| crystal | space group | functional | result |
|---|---|---|---|
| RbTaS3 | P21/m, monoclinic | r²SCAN+rVV10 | quadrupole coupling size (Ta) 839 MHz; highest NQR line (Ta) 163 MHz |
| Cu<sub>2</sub>MnSbO<sub>4</sub> | P-3m1, trigonal | r²SCAN+U | quadrupole coupling size (Mn) 33.4 MHz; highest NQR line (Mn) 10.0 MHz; field gradient Vzz (Sb) 4.86 ×10²¹ V/m²; field gradient's asymmetry (Sb) 0.00; quadrupole coupling size (Sb) 63.8 MHz; highest NQR line (Sb) 19.1 MHz |
| CuAu<sub>4</sub>Ge | C2/m, monoclinic | DFT-r2SCAN | quadrupole coupling size (Ge) 33.4 MHz; highest NQR line (Ge) 5.50 MHz |
| La<sub>5</sub>Mg<sub>4</sub>Zn<sub>4</sub> | I4/m, tetragonal | DFT-r2SCAN | quadrupole coupling size (Zn) 8.85 MHz; highest NQR line (Zn) 2.46 MHz |
| Ti2MoAl | P4/mmm | DFT-r2SCAN | quadrupole coupling size (Mo) 3.19 MHz; highest NQR line (Mo) 0.958 MHz; field gradient Vzz (Al) -1.59 ×10²¹ V/m²; field gradient's asymmetry (Al) 0.00; quadrupole coupling size (Al) 5.65 MHz; highest NQR line (Al) 1.70 MHz |
| TlGaZrBr<sub>6</sub> | P-31c, trigonal | r²SCAN+rVV10 | quadrupole coupling size (Br) 87.4 MHz; highest NQR line (Br) 49.7 MHz |
| NbRhPdCu | I-4m2, tetragonal | DFT-r2SCAN | quadrupole coupling size (Cu) 19.1 MHz; highest NQR line (Cu) 9.56 MHz |
| ordered LiI<sub>0.5</sub>Br<sub>0.5</sub> | P3m1, trigonal | r²SCAN+rVV10 | quadrupole coupling size (Br) 21.7 MHz; highest NQR line (Br) 10.9 MHz |
| BaAu<sub>2</sub>Zn | Pnma, orthorhombic | DFT-r2SCAN | quadrupole coupling size (Zn) 20.4 MHz; highest NQR line (Zn) 6.09 MHz |
| Hf<sub>3</sub>Zr<sub>4</sub>TiN<sub>8</sub> | R-3m, rhombohedral | DFT-r2SCAN | quadrupole coupling size (Ti) 0.513 MHz; highest NQR line (Ti) 0.110 MHz |
| SrEu2Ti2O7 | I4/mmm | DFT-r2SCAN | quadrupole coupling size (Eu) 323 MHz; highest NQR line (Eu) 96.8 MHz; field gradient Vzz (Ti) 0.99 ×10²¹ V/m²; field gradient's asymmetry (Ti) 0.02; quadrupole coupling size (Ti) 5.93 MHz; highest NQR line (Ti) 1.27 MHz |
| CuSb<sub>6</sub>O<sub>8</sub>(SO<sub>4</sub>)<sub>2</sub> | P-1, triclinic | r²SCAN+rVV10 | quadrupole coupling size (S) 4.08 MHz; highest NQR line (S) 2.21 MHz |
| Nd<sub>4</sub>MgRu | F-43m, cubic | DFT-r2SCAN | quadrupole coupling size (Ru) 74.8 MHz; highest NQR line (Ru) 22.4 MHz |
| Ca<sub>2</sub>MgCu<sub>4</sub>Ga<sub>3</sub> | P-4m2, tetragonal | DFT-r2SCAN | quadrupole coupling size (Mg) 1.34 MHz; highest NQR line (Mg) 0.403 MHz |
| Ba<sub>3</sub>Mg<sub>2</sub>Bi<sub>2</sub>Sb<sub>2</sub> | C2/m, monoclinic | r²SCAN+rVV10 | quadrupole coupling size (Bi) 140 MHz; highest NQR line (Bi) 23.3 MHz; field gradient Vzz (Sb) 43.8 ×10²¹ V/m²; field gradient's asymmetry (Sb) 0.27; quadrupole coupling size (Sb) 575 MHz; highest NQR line (Sb) 170 MHz |
| C<sub>8</sub>H<sub>6</sub>Cl<sub>2</sub>CuN<sub>2</sub> | C2/m, monoclinic | r²SCAN+rVV10 | quadrupole coupling size (N) 2.99 MHz; highest NQR line (N) 2.53 MHz |
| RbMgZnBr<sub>5</sub> | C2/c, monoclinic | r²SCAN+rVV10 | quadrupole coupling size (Mg) 7.08 MHz; highest NQR line (Mg) 1.99 MHz; field gradient Vzz (Zn) -1.13 ×10²¹ V/m²; field gradient's asymmetry (Zn) 0.30; quadrupole coupling size (Zn) 3.33 MHz; highest NQR line (Zn) 0.981 MHz |
| LaAuGe | P-6m2, hexagonal | DFT-r2SCAN | quadrupole coupling size (Ge) 26.6 MHz; highest NQR line (Ge) 4.43 MHz |
| Sc2HfTiP4 | P2/m | DFT-r2SCAN | quadrupole coupling size (Ti) 5.16 MHz; highest NQR line (Ti) 1.09 MHz |
| V<sub>2</sub>NiRh<sub>9</sub> | P4/mmm, tetragonal | DFT-r2SCAN | quadrupole coupling size (Ni) 7.93 MHz; highest NQR line (Ni) 4.01 MHz |
| Hf<sub>5</sub>In<sub>2</sub>Al | I4/mmm, tetragonal | DFT-r2SCAN | quadrupole coupling size (Al) 1.08 MHz; highest NQR line (Al) 0.325 MHz |
| ZrNbGeC | P-3m1 | DFT-r2SCAN | quadrupole coupling size (Nb) 15.0 MHz; highest NQR line (Nb) 2.49 MHz; field gradient Vzz (Ge) -18.2 ×10²¹ V/m²; field gradient's asymmetry (Ge) 0.00; quadrupole coupling size (Ge) 86.2 MHz; highest NQR line (Ge) 14.4 MHz |
| MnPt<sub>5</sub>Zn<sub>2</sub> | I4/mmm, tetragonal | DFT-r2SCAN | quadrupole coupling size (Zn) 5.50 MHz; highest NQR line (Zn) 1.65 MHz |
| Sc2RuAuC | P4/mmm | DFT-r2SCAN | quadrupole coupling size (Ru) 308 MHz; highest NQR line (Ru) 92.3 MHz; field gradient Vzz (C) -2.49 ×10²¹ V/m²; field gradient's asymmetry (C) 0.00 |